formula	symmetry	system	functional	remark	solute-induced change in volume ΔV per atom of tin, referenced to the pure matrix [Å³]
GaAs (gallium arsenide)	F4̄3m	ordered substitutional alloy with Sn occupying 1/8 of the Ga sites, modeled as electrically neutral Ga₇SnAs₈ in a F4̄3m cell	DFT-r2SCAN	good to about 1 Å³	18.4
Si	Fd-3m	ordered alloy with Sn on 1 of 8 Si sites, neutral Si7Sn cell of symmetry P-43m	DFT-r2SCAN	good to about 1 Å³	12.6